First-principles data

Calculations on monoclinic Pt5NiSc4 (C2/m) with DFT (r2SCAN) yield an imaginary part of the interband dielectric function at 0.5 eV of 76, an imaginary part of the interband dielectric function at 0.75 eV of 47, an imaginary part of the interband dielectric function at 1 eV of 35, an imaginary part of the interband dielectric function at 1.25 eV of 28, an imaginary part of the interband dielectric function at 1.5 eV of 23 and an imaginary part of the interband dielectric function at 2 eV of 19. Calculations on cubic SnCuIrNi (F-43m) with DFT (r2SCAN) yield a position of the reflectivity dip of 590 nm and a dip reflectance of 46 %. Calculations on triclinic Ba2C2I (P-1) with r²SCAN+rVV10 yield a bulk modulus B of 32 GPa. Calculations on MnPtCu4 (C2/m) with DFT (r2SCAN) yield an absolute local spin moment on Mn including SOC of 3.96 μ_B. Calculations on orthorhombic Ga4Ba5Se10 (Fmm2) with r²SCAN+rVV10 yield a band gap pressure coefficient of -5.1 meV/GPa, a calculated change in band gap per unit volumetric strain of 0.19 eV, a calculated derivative of the smallest direct gap with respect to ln V of 0.15 eV and a bulk modulus of 37.0 GPa. Calculations on monoclinic MgMnCm2O6 (P21/c) with r²SCAN+U yield an average QTAIM charge of Mg of 1.75 e, an average QTAIM charge of Mn of 2.00 e, an average QTAIM charge on Cm of 2.12 e and an average QTAIM charge of O of -1.33 e. Calculations on orthorhombic Sn2RhMg4 (Cmmm) with DFT (r2SCAN) yield a distance between the nearest rhodium and tin atoms of 2.84 angstrom, a distance between the nearest magnesium and tin atoms of 2.90 angstrom and a distance between the nearest magnesium and rhodium atoms of 2.91 angstrom. Calculations on monoclinic Be2MgBaF8 (C2/m) with DFT (r2SCAN) yield an electron density-of-states effective mass of 0.62 m₀, an effective density of states at the conduction band edge at room temperature of 1.2e+19 cm⁻³, an energy of the next conduction band above the lowest one of 1.35 eV, a mh* of 4.7 m₀, a density-of-states mass md* for holes of 6.5 m₀ and an effective density of states for holes at room temperature of 4.1e+20 cm⁻³. Calculations on orthorhombic Rh2SiSb (Pmc21) with DFT (r2SCAN) yield a DOS(EF) of 0.15 per eV per atom. Calculations on triclinic C3H14N2O11S2U (P-1) with r²SCAN+rVV10 yield a distance between the nearest hydrogen and oxygen atoms of 0.98 angstrom, a distance between the nearest nitrogen and hydrogen atoms of 1.03 angstrom, a distance between the nearest hydrogen and carbon atoms of 1.09 angstrom, a distance between the nearest oxygen and sulfur atoms of 1.45 angstrom and a distance between the nearest uranium and oxygen atoms of 1.77 angstrom. Calculations on monoclinic SnTlK2Br6 (P21/c) with r²SCAN+rVV10 yield a volume per atom of 34.3 Å³ per atom. Calculations on tetragonal La5As4Br (I4/m) with r²SCAN+rVV10 yield a magnitude of the Br quadrupole coupling constant of 9.31 MHz and a frequency of the uppermost Br NQR line of 4.66 MHz. With r²SCAN+U, we obtain for orthorhombic TiMnSr4O8 (Cmmm) an average electron effective mass of 0.61 m₀. Calculations on orthorhombic Zn5Pt6Ni (Immm) with DFT (r2SCAN) yield an average QTAIM charge of Ni of 0.40 e, an average QTAIM charge of Pt of -0.63 e and an average QTAIM charge of Zn of 0.67 e. Calculations on monoclinic LaSbAs2 (Cm) with r²SCAN+rVV10 yield an intensity reflection coefficient at 450 nm of 50 %, an intensity reflection coefficient at 550 nm of 51 %, an intensity reflection coefficient at 633 nm of 49 % and an intensity reflection coefficient at 650 nm of 49 %. Calculations on MgSn2O3 (Pnma) with hybrid DFT (HSE06) yield a calculated bandgap of 1.62 eV.